{"compound": "Ti-Rh-Pd-Ga compound Ti2RhPdGa2", "space_group": "P-6m2, hexagonal", "method": "PET-OMAD-S (machine-learned potential)", "G_VRH [GPa]": 37.21, "Hill-averaged Young's modulus [GPa]": 103.4, "elastic tensor component C11 [GPa]": 262.4, "elastic tensor component C12 [GPa]": 143.5, "elastic tensor component C13 [GPa]": 89.24, "elastic tensor component C33 [GPa]": 236.1}
{"compound": "NbMoCN", "space_group": "P-6m2, hexagonal", "method": "DFT-r2SCAN", "DOS near EF (about ±0.2 eV) [states/eV per atom]": 0.318}
{"compound": "Mg-Ni-Ir compound Mg2NiIr", "space_group": "Fm-3m, cubic", "method": "DFT-HSE06", "theoretical bandgap [eV]": 0.0}
{"compound": "Nb-Ta compound NbTa", "space_group": "Cmmm, orthorhombic", "method": "WC", "DOS near EF (about ±0.2 eV) [states/eV per atom]": 1.447, "Fermi-surface average of vF [10⁵ m/s]": 5.258}
{"compound": "Mg2Zn2SeTe3", "space_group": "P-4m2, tetragonal", "method": "DFT (LDA)", "formation energy from the elements [eV atom⁻¹]": -0.6}
{"compound": "CaCu2Si2N", "space_group": "Fmmm, orthorhombic", "method": "DFT-PBEsol", "DOS near EF (about ±0.4 eV) [states/eV per atom]": 0.273}
{"compound": "Ru5Cu", "space_group": "P-62m", "system": "on the lattice of Ru5Pt", "method": "DFT-PBEsol", "room-temperature resistivity [μΩ cm]": 30}
{"compound": "CdSnN2 (cadmium tin nitride)", "space_group": "R-3m, rhombohedral", "method": "DFT-HSE06", "remark": "doubtful: it includes the strain energy of another functional's geometry", "formation energy from the elements [eV atom⁻¹]": 0.4}
{"compound": "LiCu2AsS4", "space_group": "I-42m", "method": "r2SCAN+SOC", "mean atomic volume [A^3/atom]": 19}
{"compound": "Zn3Te2Cl2", "space_group": "I213, cubic", "method": "DFT-PBEsol", "mean atomic volume [A^3/atom]": 25}
{"compound": "V-Ni-Bi compound VNi6Bi", "space_group": "P4/mmm, tetragonal", "system": "-3% (001) biaxial strain", "method": "DFT-HSE06", "mean atomic volume [A^3/atom]": 12}
{"compound": "Ba2V2Se2OF2", "space_group": "I4/mmm, tetragonal", "system": "uniaxial [100] strain of +1.5%", "method": "DFT-HSE06", "remark": "not the ground state", "magnetic moment per atom [μB/atom]": 0.7}
{"compound": "Cd2Mg5Se7 (cadmium magnesium selenide)", "space_group": "R3m, rhombohedral", "method": "DFT (LDA)", "mean atomic volume [A^3/atom]": 26}
{"compound": "Ba2TiSnO6 (barium titanium tin oxide)", "space_group": "C2/m, monoclinic", "system": "lattice fixed to that of Ba2PbSnO6", "method": "PET-MAD-S 1.6+D3(BJ) (machine-learned potential)", "remark": "without LO-TO splitting", "highest optical phonon frequency at Γ [cm^-1]": 635}
{"compound": "HgTe (mercury telluride)", "space_group": "P42/mnm, tetragonal", "method": "DFT-HSE06", "formation energy from the elements [eV atom⁻¹]": -0.2, "expt.": "HgTe (F-43m): formation enthalpy = -7.6 kcal/mol (298 K)"}
{"compound": "VZn2Al", "space_group": "P4/mmm", "system": "on the lattice of NbZn2Al", "method": "DFT-r2SCAN", "DOS near EF (about ±0.2 eV) [states/eV per atom]": 0.330, "Fermi-surface average of vF [10⁵ m/s]": 4.535}